At the r2SCAN+SOC level, a neutral vacant W site (site 1 of 3) in MoNb₃W₃ [Cm, #8] (supercell size: 28 atoms) shows an electronic DOS in a window of about ±0.4 eV centered on the Fermi energy of 0.676 states/eV per atom.
At the r2SCAN level, GeNi₅ [C2/m, #12] shows an electronic DOS in a window of about ±0.4 eV centered on the Fermi energy of 0.981 states/eV per atom, a spin polarisation near the Fermi level of -48.41 % and a largest atomic spin magnetic moment of 0.442 μB.
According to TM, AuHf [P4/nmm, #129] has an electronic DOS in a window of about ±0.4 eV centered on the Fermi energy of 0.491 states/eV per atom.
At the PBEsol level, CrFeNi6 [P4/mmm] shows an electronic DOS in a window of about ±0.4 eV centered on the Fermi energy of 1.133 states/eV per atom, a spin polarisation near the Fermi level of 5.94 % and a largest atomic spin magnetic moment of 2.954 μB.
According to TPSS, Ir₄LaSe₈ [R3̄m, #166] has an electronic DOS in a window of about ±0.4 eV centered on the Fermi energy of 0.454 states/eV per atom.
According to r2SCAN, CuY₃ [P4/mmm, #123] has an electronic DOS in a window of about ±0.4 eV centered on the Fermi energy of 1.258 states/eV per atom.
According to r2SCAN+D3(BJ), a neutral vacant vanadium site in AlPdV₆ [Pm3̄, #200] (supercell size: 32 atoms) has an electronic DOS in a window of about ±0.4 eV centered on the Fermi energy of 1.168 states/eV per atom.
At the r2SCAN level, Si substituting for Al (next to 6 Al, 3 Co, 2 Ni and 3 Ru) in RuCoNiAl3 [P3m1] (1 in 18) shows an electronic DOS in a window of about ±0.4 eV centered on the Fermi energy of 0.451 states/eV per atom.